Calculated properties

DFT-PBEsol predicts that Cu2AlGa3O8 (space group R-3m) (remark: without LO-TO splitting) has a top zone-centre optical mode of 668 cm^-1.
DFT-PBEsol gives Mn3ZnC (manganese zinc carbide) (space group Pm-3m, no. 221) (+1.2% biaxial strain in the (110) plane) a softest optical mode frequency at q = 0 (negative if unstable) of 170.1 cm^-1.
mTASK gives Zn3CdO4 (zinc cadmium oxide) (space group P-43m, no. 215) an electron band mass of 0.20 m0.
hybrid DFT (HSE06) predicts that CsRbBr2 (cesium rubidium bromide) (space group P-6m2, no. 187) has a calculated electronic band gap of 5.11 eV.